{"compound": "Ta2WSnS8", "space_group": "P3m1", "method": "vdW-DF-cx", "density of states within about 0.4 eV of the Fermi energy [states/eV per atom]": 0.375}
{"compound": "Ge3SbGaTe6", "space_group": "R3m", "method": "rev-vdW-DF2", "density of states within about 0.4 eV of the Fermi energy [states/eV per atom]": 0.343}
{"compound": "BaRuIrGe2", "space_group": "F222", "method": "DFT (r2SCAN)", "density of states within about 0.4 eV of the Fermi energy [states/eV per atom]": 0.388}
{"compound": "MoW3Ir2Ni2", "space_group": "Fmm2", "method": "DFT (LDA)", "density of states within about 0.4 eV of the Fermi energy [states/eV per atom]": 0.713}
{"compound": "Ti4PtS5Se5", "space_group": "P3m1", "method": "MN15-L", "density of states within about 0.4 eV of the Fermi energy [states/eV per atom]": 0.212}
{"compound": "SrPtGe3", "space_group": "Fmm2", "method": "optB86b-vdW", "density of states within about 0.4 eV of the Fermi energy [states/eV per atom]": 0.327}
{"compound": "Ga2PN", "space_group": "P4/mmm", "method": "hybrid DFT (HSE06)", "density of states within about 0.4 eV of the Fermi energy [states/eV per atom]": 0.286, "maximum zone-centre phonon frequency ω_max of the modelled cell [cm-1]": 408.8}
{"compound": "Ti5HfN6", "space_group": "P-3m1", "method": "DFT (r2SCAN)", "density of states within about 0.4 eV of the Fermi energy [states/eV per atom]": 0.388}